Computed values

## AlN [P63mc], ordered alloy with B on 1 of 2 Al sites, wurtzite structure, neutral AlBN2 cell of symmetry Cm, B fills whole (0001) planes, in shear on (10-10) along [-12-10], other stresses relaxed
DFT (r2SCAN) results
remark: the cell distorts with no load, and only one orientation of that was followed; B has broken a bond, so the cell is no longer wurtzite
true shear stress (at 1.4% shear strain): 1.40 GPa
true shear stress (at 3.5% shear strain): 3.24 GPa
true shear stress (at 7% shear strain): 5.59 GPa
true shear stress (at 10.5% shear strain): 7.05 GPa
true shear stress (at 12.2% shear strain): 7.43 GPa
true shear stress (at 14% shear strain): 7.61 GPa

## B diffusion toward the bulk at the Rh(110) surface, 1.6 B atoms/nm², from the lowest-energy site within 2.15 Å below the surface to the lowest-energy site at a depth of 2.15–4.3 Å
RPBE on rescaled rev-vdW-DF2 geometries results
remark: not checked against measurements; a host atom moved far off its site
overall barrier (without zero-point energy): 1.94 eV

## the reaction CoCp2* → Co(cyclo[CCHCHCHCH])(Cp)* + H* on Co/Si-terminated CoSi(100) precovered with 5.1 CH3 per nm², 1.56 nm² cell
optB88-vdW//rev-vdW-DF2 results
remark: the same calculation in rev-vdW-DF2 missed its lab check on clean surfaces' barriers
activation barrier from the adsorbed reactant: 0.15 eV
energy of the transition state less that on the clean surface, both relative to the gas: 0.29 eV

## amorphous GeSe, reaction Ge-Se + HCl → Ge-Cl + H-Se of one molecule with one Ge-Se bond, at one 2.43 Å bond picked as typical, with the attacked Ge bonded to 2 Se and 1 Ge, and the leaving Se to 2 Ge at an angle of 104° to the bond
PBE0-D3(BJ) on r²SCAN+rVV10 geometries results
remark: a learned potential made the glass; the attacked bond doesn't fully break
calculated gap of the cell at Γ (at the transition state): 1.94 eV
calculated gap of the cell at Γ (in the product): 1.96 eV

## gaseous Zn(acac)2, name: bis(acetylacetonato)zinc
G0W0@ωB97X-D3(BJ)//ωB97X-D3(BJ) results
remark: not checked against measurements
binding energy of occupied level 2 (counted from the highest, with levels of like energy grouped): 9.7 eV
binding energy of occupied level 3 (counted from the highest, with levels of like energy grouped): 11.0 eV
binding energy of occupied level 4 (counted from the highest, with levels of like energy grouped): 11.3 eV
binding energy of occupied level 5 (counted from the highest, with levels of like energy grouped): 12.2 eV
binding energy of occupied level 6 (counted from the highest, with levels of like energy grouped): 12.3 eV
binding energy of occupied level 7 (counted from the highest, with levels of like energy grouped): 12.9 eV

## BaZrO$_{3}$ perovskite with 2 Al on Zr sites and 1 oxygen vacancy per 8 f.u., lowest-energy supercell configuration found, free of stress, orthorhombic Amm2, pseudocubic cell edges a ≤ b ≤ c
DFT (LDA) results
remark: not checked against measurements
lattice constant a: 4.061 Å
lattice constant b: 4.061 Å
lattice constant c: 4.130 Å
volume per formula unit: 68.12 Å³
mean bond angle at the anions that join octahedra: 169.0 degrees
largest deviation of a cell angle from 90°: 0.1 degrees

## heavily carbon-doped AlP (F-43m, 1.5×10²¹ dopant atoms/cm³ on 6.25% of the aluminum sites), periodically doped with neutral impurities, r2SCAN cell parameters from before doping, excluding SOC
HSE06 on r²SCAN geometries results
remark: not checked against measurements
band velocity relative to the undoped band's (corrected for the array's band folding, conduction band, at the level that one electron per dopant would reach): 0.83
spectral weight kept by the unfolded band (conduction band, at the level that one electron per dopant would reach): 63 %
share of the band on C (conduction band, at the level that one electron per dopant would reach): 12 %
share of the band on the replaced atom before doping (conduction band, at the level that one electron per dopant would reach): 3.6 %

## amorphous oxide with a metal composition of In:Ga:Zn = 5:1:3, O atom (neighbours Zn at 2.03 Å (which has 5 O), Zn at 2.06 Å (5 O), In at 2.08 Å (5 O), In at 2.32 Å (5 O)), quenched structure 6, no defects, broadening of 1 eV, energy axis shifted so the ZnO peak matches experiment
r²SCAN with a full core hole results
remark: such values missed their lab check; a learned potential made the glass
peak energy of the O K-edge absorption (5th of 5 peaks): 544.6 eV

## [Cu(NH$_{3}$)$_{2}$(H$_{2}$O)$_{4}$]3+ in water, triplet state, octahedral geometry
B3LYP-D4/C-PCM with 12 explicit outer waters results
mean bond length from Cu to ammonia: 2.041 Å
mean bond length from Cu to water: 2.028 Å
number of hydrogen bonds donated to the outer waters: 12
number of hydrogen bonds accepted from the outer waters: 1

## bare monoclinic-phase HfO$_{2}$ ($\bar{1}$11) substrate, surface Hf atom (bonded to 6 O, and to Cl of the adsorbate; 1.3 Å below the adsorbate-free surface's top heavy atom; one of 3 alike) beside the adsorbed product of the step TiCl3* → TiCl2* + Cl* (earlier: TiCl4 dissociates at its bond to Cl), adsorbate coverage of 0.76 per nm²
PBEsol ΔSCF on r²SCAN+rVV10 geometries results
remark: its lab check passed, but had no case like this; the product may have lower forms; less sure for a transition metal in a compound
core-level Hf 4f7/2 binding-energy shift (relative to the substrate's own line): 0.25 eV

## titanium trialuminide (TiAl$_{3}$) [I4/mmm, No. 139], D022 structure, [001] tensile loading, all other stress components relaxed to zero
DFT (r2SCAN) results
strain energy (at 15% tensile strain): 192.6 meV/atom
strain energy (at 17.5% tensile strain): 249.7 meV/atom
strain energy (at 20% tensile strain): 310.4 meV/atom

## IGZO (InGaZnO$_{4}$) [P2/m, No. 10], N substituting for O paired with Si substituting for Ga, ordered cation arrangement, O site bonded to 2 Ga and 2 Zn at 2.03 Å on average, net magnetization 1 μB (q = +1), 0 μB (q = 0)
DD-r²SCAN results
remark: such values missed their lab check
relaxation energy (charge +1, from the geometry of charge 0): 1.26 eV
Huang Rhys factor (charge +1, from the geometry of charge 0): 44
effective phonon energy (charge +1, along the +1/0 configuration coordinate): 25 meV
relaxation energy (charge 0, from the geometry of charge +1): 1.32 eV
Huang Rhys factor (charge 0, from the geometry of charge +1): 46
effective phonon energy (charge 0, along the +1/0 configuration coordinate): 25 meV

## Al$_{0.75}$Sc$_{0.25}$N:P (wurtzite, 2.08% of anion sites substituted), cell relaxed to zero stress, single Al$_{36}$Sc$_{12}$PN$_{47}$ SQS, lowest-energy polarization inversion path found with no imposed uniformity, 48 f.u.
r²SCAN+rVV10 results
volume per cation site (at the transition state): 23.07 Å³
c/a ratio (at the transition state): 1.548
calculated band gap (at the transition state): 3.00 eV

## amorphous oxide with a metal composition of In:Ga:Zn = 4:1:1, nearest metal to an H on metal at an O vacancy holding one H (charge -1; with two electrons trapped on metals)
HSE06 ΔSCF on r²SCAN geometries results
remark: not checked against measurements; a learned potential made the glass; without the cell's charged background, about 0.2 eV higher per unit of positive charge; most sites may ionize in a larger cell; some sites aren't minima in HSE06; most sites are probably less stable than at charge +1
core-level Ga 2p binding-energy shift (relative to its element's mean in the defect-free film, mean over 4 sites where that is Ga): -0.13 eV
core-level Ga 2p binding-energy shift (relative to its element's mean in the defect-free film, lowest of 4 sites where that is Ga): -0.27 eV
core-level Ga 2p binding-energy shift (relative to its element's mean in the defect-free film, highest of 4 sites where that is Ga): -0.06 eV

## β-Si3N4(0001) with 6.0 OH and 6.0 NH per nm², ordered monolayer of the silanetriol C7H10O3Si (O-H* + R-Si(OH)3 → O-Si(OH)2R* + H2O, R = benzyl), 4 molecules per nm², 2 per cell
BEEF-vdW on rev-vdW-DF2 geometries results
remark: not checked against measurements; the silanes aren't cross-linked; the uncoated surface has a lower, rebuilt form
reaction energy per molecule (from the uncoated surface and the gas, negative if favourable): -0.46 eV

## amorphous phase of MgAl$_{2}$O$_{4}$, reaction Al-O + HF → Al-F + H-O of one molecule with one Al-O bond, one representative bond, r = 1.77 Å, attacked atom Al (neighbors O ×4), leaving atom O (neighbors Al ×1, Mg ×3, angles to the bond 104°/115°/128°)
r²SCAN+rVV10 results
remark: this method missed its lab check on reaction energies; a learned potential made the glass; other bonds change too; the search is unsure in glasses with a metal; the molecule falls apart with no barrier; the attacked bond doesn't fully break
reaction energy (from the free gas and the empty glass, negative if favourable): -0.50 eV

## reaction SiH2Cl2* → SiH2Cl* + Cl* on Si-terminated PtSi(011) (axes b < a < c) precovered with 3.8 CH3 per nm², lateral cell area: 1.58 nm²
rev-vdW-DF2 results
remark: not checked against measurements
reaction energy (each species adsorbed separately): -1.39 eV

## (0001) LaF$_{3}$, reaction La(acnac)2* + F* + Hacnac(g) → La(acnac)3* + HF(g) (acnac = 4-iminopent-2-en-2-olate) at a top La atom (originally bonded to 9 F), A = 1.33 nm² per surface cell
rev-vdW-DF2//r²SCAN+rVV10 results
remark: not checked against measurements; a state may be metastable; crowded by its periodic images
reaction energy of the ligand's uptake: 1.34 eV

## W$_{60}$Si$_{15}$N$_{25}$ in the amorphous state, melt-quench model, fixed atomic positions
r²SCAN + Kubo-Greenwood on PBEsol geometries results
remark: this method missed its lab check on glasses; quenched so fast that a real film may be bonded otherwise; a learned potential made the glass
residual resistivity: 191 μΩ cm

## H-covered Si(001)-2×1, strained by +1.5% in its plane, neutral Bi atom on Si's site, lateral cell area of 2.44 nm²
r²SCAN+rVV10 results
remark: this method missed its lab check
segregation energy from the ninth atomic layer to the top atomic layer (negative if favourable): 0.26 eV
segregation energy from the ninth atomic layer to the second atomic layer (negative if favourable): -0.29 eV
segregation energy from the ninth atomic layer to the third atomic layer (between the dimer rows) (negative if favourable): -0.24 eV
segregation energy from the ninth atomic layer to the third atomic layer (under a dimer row) (negative if favourable): 0.10 eV
segregation energy from the ninth atomic layer to the fourth atomic layer (between the dimer rows) (negative if favourable): -0.18 eV
segregation energy from the ninth atomic layer to the fourth atomic layer (under a dimer row) (negative if favourable): 0.22 eV

## gaseous SiMe3(OPh), name: trimethyl(phenoxy)silane
binary-encounter-Bethe (BEB) theory on G0W0 levels//ωB97X-D3(BJ) results
remark: not checked against measurements
total electron-impact ionization cross section at 10 eV: 0.366 Å²
total electron-impact ionization cross section at 12 eV: 1.34 Å²
total electron-impact ionization cross section at 15 eV: 4.06 Å²
total electron-impact ionization cross section at 20 eV: 10.4 Å²
total electron-impact ionization cross section at 30 eV: 19.5 Å²
total electron-impact ionization cross section at 50 eV: 26.9 Å²

## YAG (Y3Al5O12) [Ia-3d], As on Y's site
hybrid DFT (HSE06) results
distance from the As atom to its nearest neighbour, O (charge -2): 2.11 Å
displacement of the As atom from the lattice site (charge -2): 0.92 Å

## first intermediate on the reaction profile for Si-O bond breaking in water with HF as the etchant (SiO$_{2}$ represented by the Si(OH)$_{2}$F-OSiH$_{3}$ cluster), 1 further explicit water, etchant at 1 mol/L, associative path; at this point: adduct
B3LYP-D4/C-PCM results
Si-O distance (bond to the leaving group): 1.639 Å

## Hf$_{0.5}$Zr$_{0.5}$O$_{2}$:Tb (Pca2₁, 18.8% cation-site substitution, 4.69% of O sites vacant for charge balance), zero pressure, one Hf$_{13}$Zr$_{13}$Tb$_{6}$O$_{61}$ SQS
r²SCAN+rVV10 results
remark: the polar phase is strongly distorted; a more distorted form of the stress-free polar phase is lower
effective coordination number of Tb: 6.7
mean bond length of Tb: 2.304 Å
effective coordination number of Hf: 6.5
mean bond length of Hf: 2.124 Å
effective coordination number of Zr: 6.3
mean bond length of Zr: 2.136 Å

## single W adatom on the Cu(100) surface alloy with 25 at.% Cr in the outermost layer
DFT-PBEsol results
remark: not checked against measurements; a lower route may have been missed; the adatom is metastable, as it's lower once it enters or rearranges the surface; functionals disagree on its spin; the added element's arrangement is assumed
barrier for exchange with a surface atom: 0.689 eV

## low quartz (silicon dioxide), Mg substituting for Si paired with Na in an interstitial position, charge -1, atom: Na with 7 O at 2.14 to 2.74 Å and 1 Mg at 2.63 Å, part of the defect
HSE06 ΔSCF on r²SCAN geometries results
remark: such values missed their lab check, which had only other elements
core-level Na 1s binding-energy shift (relative to interstitial Na at charge +1): -2.58 eV

## aqueous-phase reaction Si(OH)$_{3}$-Si(SiH$_{3}$)$_{2}$GeH$_{3}$ + OH⁻ (Si–Si cleavage, SiGe cluster model), 3 extra explicit H2O, [etchant] = 1 M, associative pathway
r²SCAN-D4/SMD//B3LYP-D4 results
remark: this method missed its lab check
Gibbs energy barrier at 25 °C (largest rise from the reactants or any minimum reached first): 59.2 kJ/mol
log10 of the Eyring rate per bond in s⁻¹ (25 °C, 1 mol/L of etchant): 2.4

## atomic H on the ferromagnetic Ni(100) surface, 1.8 H atoms/nm², most stable site
r²SCAN+rVV10 on rescaled rev-vdW-DF2 geometries results
remark: the same calculation in rev-vdW-DF2 missed its lab check on pure metals
adsorption energy (H taken from gaseous ½ H2, negative if exothermic): -0.61 eV

## ordered AlSb$_{0.75}$As$_{0.25}$ [P$\bar{4}$3m, No. 215], Cu in an interstitial position, alloy with an ordered atomic arrangement
hybrid DFT (HSE06) results
remark: a lower state may be missing; this method missed its lab check on levels
zero phonon line (hole capture at charge 0): 1.26 eV
relaxation energy (hole capture at charge 0): 0.11 eV
mean phonon energy (hole capture at charge 0): 22 meV
classical barrier to nonradiative capture (hole capture at charge 0): 3.08 eV
emission peak if radiative (hole capture at charge 0): 1.15 eV
emission width at 300 K (hole capture at charge 0): 0.18 eV

## aqueous cleavage of the Ge-Ge bond of GeH-Ge at a corner of a ten-atom cage cut from germanium and capped with H, as on a (111) face (a cluster model of germanium) by HF, microsolvated by 3 additional H2O, c(etchant) = 1 mol/L, dissociative path
ωB97M-V/C-PCM//B3LYP-D4 results
remark: this method missed its lab check
Gibbs energy of the reactant complex relative to the separated reactants (25 °C): 44.4 kJ/mol
Gibbs energy of the first transition state relative to the separated reactants (Ge-Ge breaks and H transfer, 25 °C): 219.4 kJ/mol
Gibbs energy of the intermediate relative to the separated reactants (with the bond broken and nothing in its place, 25 °C): 226.4 kJ/mol
Gibbs energy of the second transition state relative to the separated reactants (Ge-F forms, 25 °C): 209.6 kJ/mol
Gibbs energy of the product complex relative to the separated reactants (25 °C): 70.0 kJ/mol

## bare Ag(111), band of the rock of CH3 bonded to Si (mixed with the antisymmetric Si-C stretch of CH3 bonded to Si; the 2nd highest in wavenumber of 3 such; 2 modes per cell) at the reacting site after the step SiMe3(NMe2) → SiMe3* + NMe2*, 1.2 nm² cell
DFT-PBEsol results
remark: such values missed their lab check in r2SCAN+rVV10; the product may have lower forms
harmonic wavenumber (intensity-weighted mean): 699 cm-1

## Ga$_{2}$O$_{3}$ (amorphous), Ga atom (bonded to 4 O; 2.74 Å from the defect) at an O vacancy (charge 0; the missing O was bonded to 3 Ga; nearest metals Ga at 1.6 Å, Ga at 1.6 Å, Ga at 2.7 Å, Ga at 3.1 Å and Ga at 3.6 Å)
HSE06 on r²SCAN geometries results
remark: such values missed their lab check; a learned potential made the glass
quadrupole coupling C_Q of ⁷¹Ga: -11.2 MHz